Within r2SCAN meta-GGA, FePdCu2 [P4mm] (-2% uniaxial strain along [100]) is found to have a c of 7.159 Å, a crystallographic density Dx of 9.570 g/cm^3, an avg. NN distance rNN of 2.547 Å, a minimum first-shell coordination distance d_min of Fe of 2.564 Å, a maximum first-shell bond length around iron of 2.674 Å and a ⟨ε⊥⟩ of 0.745 %.
rhombohedral ZnP2Te [R3m, #160] was studied in r2SCAN+D3(BJ), where its average volume per atom equals 22 Å³ per atom.